Simulation summary

When a native Si interstitial (Si_i) in 4H-SiC [P63mc] (4H polytype, charge -1, spin 1/2, about C1 symmetry, nucleus: C with 4 Si at 1.87 to 1.92 Å, 2.66 Å from the atom with the most spin) is calculated with r2SCAN on HSE06 geometries (remark: this charge is never the stable one; in a test radical the isotropic part was over 25% off the all-electron value), the isotropic ¹³C hyperfine coupling constant is 34.3 MHz and the dipolar ¹³C hyperfine coupling constant T (A∥ = a_iso + 2T) is 3.68 MHz.